Calculated properties

- gaseous SeO2, name: selenium dioxide: ωB97M-V//ωB97X-D3(BJ) (remark: not checked against measurements) adiabatic ionization energy 11.57 eV, vertical electron affinity 1.68 eV, anion vertical detachment energy 2.14 eV
- two-HF pathway for Si–N cleavage of the silicon nitride model cluster Si(OH)3-NH2 in water, microsolvated by 3 additional H2O, c(preassociated etchant) = 1 mol/L, associative path: ωB97M-V/SMD//B3LYP-D4 (remark: this method missed its lab check; ωB97M-V's Si-N barriers are far below those from measured etch rates) gas-phase electronic part of the Gibbs energy barrier at 25 °C 42.7 kJ/mol, continuum solvation part of the Gibbs energy barrier at 25 °C -7.1 kJ/mol, zero-point part of the Gibbs energy barrier at 25 °C -14.5 kJ/mol, thermal enthalpy part of the Gibbs energy barrier at 25 °C 3.9 kJ/mol, entropic (-TΔS) part of the Gibbs energy barrier at 25 °C -8.7 kJ/mol